First-principles data

crystal & symmetry & method & bulk elastic modulus [GPa] \\
\hline
In4AlP5 & No. 119 & PET-OMat-S (machine-learned potential) & 63 \\
Hg5Se2Te3 & No. 160 & DFT-PBEsol & 45 \\